First-principles data

Crystal & Symmetry & System & Functional & Result \\
\hline
tetragonal Co2SrGeP & I4mm & (100) facet, 3.8 Å film & r2SCAN & mean nearest-neighbour (NN) spacing 2.362 Å; extent of the slab's atomic coordinates along the surface normal 4.174 Å; minimum interatomic distance 2.114 Å \\
monoclinic ordered PbS0.75Te0.25 & Pm & neutral Te-on-S antisite (site 1 of 3), 32-atom cell & r²SCAN+rVV10 & average outward displacement of the defect's nearest neighbors 0.123 Å; maximum change in position of a host atom 0.270 Å \\
tetragonal Ga2Co2Y & I4/mmm & Ta atom occupying an Y lattice site, 1 in 5 & r²SCAN+rVV10 & substitution energy 2.81 eV \\
Li2BrI & Cm & (010) surface, 10.8 Å film & HLE16 & EA 1.75 eV \\
Fe3Al & Fm-3m & Ta substituting for Fe (next to 8 Fe), 1 in 24 & r2SCAN & substitution energy 0.36 eV \\
monoclinic HfCs2F4Cl2 & C2/m & Se atom occupying a Cl lattice site, 1 in 8 & HSE06 & theoretical max. energy gap near E_F 3.540 eV; theoretical occupied-unoccupied gap 1.741 eV; net spin magnetization integrated over the cell 1 Bohr magnetons; maximum atom-resolved spin moment 0.680 Bohr magnetons \\
Ba4Se2IBr & P2/m & - & HSE06 & electronic DOS in a window of about ±0.4 eV centered on the Fermi energy 0.421 states/eV per atom \\
tetragonal Sc2Ge & P4/nmm & (001) facet, 22.3 Å film & r²SCAN+rVV10 & electronic DOS in a window of about ±0.2 eV centered on the Fermi energy 0.556 states/eV per atom \\